Calculated properties

Crystal, Symmetry, Theory, Result
tetragonal Hg8MnPd, I4/mmm, DFT (r2SCAN), net spin moment 0.00 μB per atom
BaNiTeO6, P312, r2SCAN+U, atomic volume 14.3 A^3/atom
orthorhombic GdNiSi3, Cmmm, DFT-PBE, maximum on-site magnetic moment 6.97 μ_B; μ_0M 0.00 T; absolute spin polarisation at the Fermi level 0.0 %; energy gain of the FM state over the most stable alternative spin configuration -4 meV per magnetic atom
orthorhombic Bi2S3Se2Sn2, Pnma, r2SCAN+rVV10, density ρ 6.37 g/cm³; formation energy with respect to competing phases 33 meV atom⁻¹; atomisation energy per atom 3.41 eV per atom
trigonal BaMg5Sb4, P-3m1, DFT (r2SCAN), density ρ 4.22 g/cm³; formation energy with respect to competing phases 20 meV atom⁻¹; atomisation energy per atom 2.80 eV per atom
trigonal AgBr6MnRu, P312, r2SCAN+U+rVV10, maximum on-site magnetic moment 4.52 μ_B; μ_0M 0.00 T; energy gain of the FM state over the most stable alternative spin configuration -3 meV per magnetic atom
K2CrBr4, P-1, r2SCAN+rVV10, heat of formation -1.54 eV per atom
Na2PtP, P63/mmc, DFT (r2SCAN), heat of formation -0.53 eV per atom